Simulation summary

With DFT (PBE), we obtain for a 2D sheet of Sn4TeS5Se2 (remark: doubtful) an electronic DOS in a window of about ±0.4 eV centered on the Fermi energy of 0.116 states/eV per atom.
With PET-MAD-S 1.6 (machine-learned potential), we obtain for neutral Li_{Sb} in LiSbTe2 (R-3m, rhombohedral) (28-atom supercell, -1% in-plane biaxial strain, (0001)-oriented in the ordered crystal's frame, pure-element reservoirs) an E_form of -1.16 eV.
Calculations on a 2D sheet of Y2GeI2 (R-3m, rhombohedral) (N = 3 layers) with DFT-LDA yield an EA of 4.67 eV.
Calculations on the (11-20) surface of YAgF4 (R-3m) (7.9 Å film) with HSE06 hybrid DFT yield a calculated energy gap of 4.68 eV.
Calculations on Co substituting for Cu in BiCuSeO (P4/nmm) (1 in 8) with DFT (PBEsol) (remark: doubtful: the moment doesn't fit the electron count, so bands are partly filled on this k-mesh) yield a total spin moment per cell of 2.196 μ_B and a max. atomic spin moment ms of 1.650 μ_B.
With r2SCAN meta-GGA, we obtain for V6Bi3Sb (R3m) a theoretical density of 9.370 g/cm³, a ⟨dNN⟩ of 2.683 Å, a lattice constant a of 5.632 Å, a unit cell dimension c of 20.41 Å, a mean separation ⟨d⟩ between antimony and its 6 closest neighbors of 2.808 Å and a mean separation ⟨d⟩ between bismuth and its 6 closest neighbors of 2.827 Å.
Calculations on Ba8Bi2AsP (Amm2, orthorhombic) with rev-vdW-DF2 yield an electronic DOS in a window of about ±0.4 eV centered on the Fermi energy of 0.550 states/eV per atom and a maximum zone-centre vibrational frequency of the computational cell of 153.3 1/cm.
With PBE+D3(BJ), we obtain for a 2D sheet of ZrSSe (P3m1, trigonal) (N = 2 layers) a ⟨dNN⟩ of 2.601 Å, a vertical height h between the lowest and highest atoms of 8.966 Å and an average layer spacing d_avg of 5.911 Å.
Calculations on Pb2SnSeTe2 (Cm, monoclinic) with r2SCAN meta-GGA yield a mean separation ⟨d⟩ between selenium and its 6 closest neighbors of 3.144 Å.
With r2SCAN+D3(BJ), we obtain for a 2D sheet of TaIrTe4 (tantalum iridium telluride) (Pmn2_1, orthorhombic) (1 layer thick) a cleaving energy of 0.43 J/m^2.
With PBE+D3, we obtain for the InGaPSb (11-20) surface (R3m, rhombohedral) (6.4 Å thick film) an EA of 4.69 eV.
Calculations on ZrSn2GeSi2N8 (Pm, monoclinic) with MACE-MPA-0 (machine-learned potential) yield a ΔEf of -0.46 eV atom⁻¹.